DFT results

dissociation step Mo(NH2)(PF3)2(ad) → Mo(NH2)(PF3)(ad) + PF3(ad) on β-Mo2N(001) with mixed Mo/N termination; harmonic transition-state theory on RPBE//rev-vdW-DF2 (remark: an earlier saddle may be higher; only an estimate, as no saddle converged); log10(kf/s⁻¹) at 200 °C 13.0; log10(kf/s⁻¹) at 300 °C 13.1; log10(kf/s⁻¹) at 400 °C 13.1; log10 of the site-normalized backward rate constant in s⁻¹ at unit coverages, 300 °C 10.0
reaction Ru(EtCp)2* → Ru(EtCp)* + (EtCp)* on Al-terminated RuAl(100) precovered with 6.2 CH3 per nm², 1.61 nm² cell; harmonic transition-state theory on r2SCAN+rVV10//rev-vdW-DF2 (remark: the same calculation in rev-vdW-DF2 missed its lab check on clean surfaces' barriers; only an estimate, as no saddle converged; may be too fast, as any rise to the separated fragments isn't counted); log10(kf/s⁻¹) at 200 °C -15.7; log10(kf/s⁻¹) at 300 °C -10.8; log10(kf/s⁻¹) at 400 °C -7.4; log10 of the reactive sticking coefficient at 300 °C, neglecting site blocking by the layer -21.1
formation of cyclo[CCCH2CH2CCHCH2CH2]* and H* from cyclo[CCCH2CH2CHCHCH2CH2]* on the Ir(100) facet; harmonic transition-state theory on rev-vdW-DF2 (remark: this method missed its lab check on barriers); log10(kf/s⁻¹) at 200 °C 11.9; log10(kf/s⁻¹) at 300 °C 12.1; log10(kf/s⁻¹) at 400 °C 12.3; log10 of the site-normalized backward rate constant in s⁻¹ at unit coverages, 300 °C 7.4
the reaction CH3NCH2CH(CH3)O* → CH3CHCH2NCH3* + O* on Al/Cu-terminated θ-CuAl2(101); harmonic transition-state theory on optB88-vdW//rev-vdW-DF2 (remark: the same calculation in rev-vdW-DF2 missed its lab check on barriers); log10(kf/s⁻¹) at 200 °C 5.2; log10(kf/s⁻¹) at 300 °C 6.7; log10(kf/s⁻¹) at 400 °C 7.7
decomposition of adsorbed acetylacetonate into CH3C(O)CHC(CH2)O* and H* on Al-terminated Ni2Al3(10-11), acac: acetylacetonate; harmonic transition-state theory on optB88-vdW//rev-vdW-DF2 (remark: the same calculation in rev-vdW-DF2 missed its lab check on barriers); log10(kf/s⁻¹) at 200 °C 5.7; log10(kf/s⁻¹) at 300 °C 6.9; log10(kf/s⁻¹) at 400 °C 7.7; log10 of the site-normalized backward rate constant in s⁻¹ at unit coverages, 300 °C 0.3
the reaction Ni(CH2CHCH2)(Cp)* → Ni(Cp)* + CH2CHCH2* on Ni/Si-terminated NiSi(111) precovered with 2.6 N(CH3)2 per nm², 1.16 nm² cell; harmonic transition-state theory on rev-vdW-DF2 (remark: this method missed its lab check on clean surfaces' barriers; the layer rearranges into a higher form than its reference, and a lower one may exist; the barrier may be too high, as the path starts above the reactants' lowest state; may be too fast, as any rise to the separated fragments isn't counted); log10(kf/s⁻¹) at 200 °C 3.3; log10(kf/s⁻¹) at 300 °C 5.1; log10(kf/s⁻¹) at 400 °C 6.4
reaction ZrCp2Cl* + Al(CH3)3Cl* → Zr(CH3)Cp2Cl* + Al(CH3)2Cl* on Al-terminated D023-ZrAl3(110); harmonic transition-state theory on rev-vdW-DF2 (remark: this method missed its lab check on barriers; a lower minimum lies just before the saddle; only an estimate, as no saddle converged); log10(kf/s⁻¹) at 200 °C, per site at unit coverages 0.0; log10(kf/s⁻¹) at 300 °C, per site at unit coverages 2.2; log10(kf/s⁻¹) at 400 °C, per site at unit coverages 3.7
bond scission of adsorbed Pt(CH3)2(CO)2 that gives Pt(CH2)(CH3)(CO)2* and H* on platinum (111); harmonic transition-state theory on rev-vdW-DF2 (remark: this method missed its lab check on barriers); log10(kf/s⁻¹) at 200 °C 4.7; log10(kf/s⁻¹) at 300 °C 6.1; log10(kf/s⁻¹) at 400 °C 7.1; log10 of the reactive sticking probability at 300 °C 0.0
HCOOH* → CHOH* + O* on Mo(110) precovered with 3.6 PF3/nm², 1.12 nm² cell; harmonic transition-state theory on r2SCAN+rVV10//rev-vdW-DF2 (remark: the same calculation in rev-vdW-DF2 missed its lab check on clean surfaces' barriers); log10(kf/s⁻¹) at 200 °C 9.0; log10(kf/s⁻¹) at 300 °C 9.7; log10(kf/s⁻¹) at 400 °C 10.3; log10 of the site-normalized backward rate constant in s⁻¹ at unit coverages, 300 °C -1.4
reaction TiCp2* + H* → Ti(Cp)* + CpH* on Si-terminated TiSi(210) (axes b < c < a); harmonic transition-state theory on r2SCAN+rVV10//rev-vdW-DF2 (remark: the same calculation in rev-vdW-DF2 missed its lab check on barriers; the surface itself rearranges; the path may rise further; a lower minimum lies just before the saddle; only an estimate, as no saddle converged); log10(kf/s⁻¹) at 200 °C, per site at unit coverages -5.6; log10(kf/s⁻¹) at 300 °C, per site at unit coverages -2.4; log10(kf/s⁻¹) at 400 °C, per site at unit coverages -0.1
decomposition of CoH(PF3)4* to Co(PF3)4* + H* over Co/Si-terminated CoSi(100) in the presence of preadsorbed atomic phosphorus (5.1 atoms/nm²), 1.56 nm² cell; harmonic transition-state theory on rev-vdW-DF2 (remark: this method missed its lab check on clean surfaces' barriers); log10(kf/s⁻¹) at 200 °C 3.5; log10(kf/s⁻¹) at 300 °C 5.1; log10(kf/s⁻¹) at 400 °C 6.2; log10 of the reactive sticking probability at 300 °C -8.1
reaction Rh(EtCp)(chd)* → Rh(EtCp)* + chd* on Rh(211) precovered with 1.1 (EtCp) per nm², 1.78 nm² cell, chd: 1,3-cyclohexadiene; harmonic transition-state theory on r2SCAN+rVV10//rev-vdW-DF2 (remark: the same calculation in rev-vdW-DF2 missed its lab check on clean surfaces' barriers; an adsorbate's ring lies on the surface, and has nearly left its metal; DFT didn't follow the whole path; the slab's lower magnetic state isn't used; may be too fast, as any rise to the separated fragments isn't counted); log10(kf/s⁻¹) at 200 °C 11.0; log10(kf/s⁻¹) at 300 °C 11.5; log10(kf/s⁻¹) at 400 °C 11.8